originally adsorbate-free Ge(100) with buckled dimer rows in p(2×2) order, with 0.8 HBr nm⁻² added by adsorption, removal of one surface atom as GeBr(g), 1.28 nm² supercell; r²SCAN+rVV10 (remark: not checked against measurements; an upper bound); energy required for removal at the least strongly held site found, any ligands being taken from the surface: 4.92 eV
perovskite-type CaTiO3 incorporating 1 Al on the Ti sublattice and 1 H in the interstices per 8 formula units, lowest-energy configuration found, zero stress, space group P1, pseudocubic axes with a ≤ b ≤ c; PBEsol (remark: not checked against measurements); unit-cell dimension a: 3.794 angstrom; unit-cell edge length b: 3.803 angstrom; lattice constant c: 3.809 angstrom; unit-cell volume per formula unit (V/Z): 54.96 Å3; average bond angle at anions shared by neighboring octahedra: 153.7 °; largest absolute difference between a cell angle and 90°: 1.3 °
fluorinated monoclinic HfO2(-111) surface (18.3 F/nm²), surface O atom (bonded to 3 Hf; 3.3 Å below the adsorbate-free surface's top heavy atom; one of 2 alike) beside intact adsorbed Hf(NMe2)4, adsorbed at an areal density of 0.76/nm²; r²SCAN on r²SCAN+rVV10 geometries (remark: the surface is metastable, as it has a lower form; a bond of the surface opens); ground-state Bader charge of O: -1.29 e; net Bader charge of the core-ionized oxygen atom, core-hole charge included: -0.78 e
monoclinic gallium sesquioxide, interstitial O, charge 0, on the O site with 3 Ga at 1.84 to 1.94 Å, atom: O with 1 O at 1.45 Å and 2 Ga at 1.86 to 1.92 Å, bonded to the defect's own O; PBEsol ΔSCF on r²SCAN geometries (remark: such values missed their lab check); O 1s BE shift referenced to the same crystallographic site in the pristine host: 1.83 eV; O 1s BE shift referenced to the mean over O sites in the pristine host: 1.61 eV